r2SCAN predicts that a Ga atom (bonded to 5 O; 3.41 Å from the defect) at interstitial H (charge -1; as H on metal; nearest metals Zn at 1.6 Å, Zn at 1.8 Å, In at 2.7 Å, In at 2.7 Å and Zn at 3.2 Å) in InGaZnO4 with an amorphous structure (remark: not checked against measurements; a learned potential made the glass; usually not the lowest form at this charge; includes a lasting rearrangement of the glass; without the cell's charged background, about 0.2 eV higher per unit of positive charge; with the core hole its sign may differ) has an initial-state Ga 1s binding energy relative to the average for gallium in the defect-free film of -0.16 eV and an initial-state ΔBE(Ga 1s) vs. the same atom without the defect of -0.01 eV.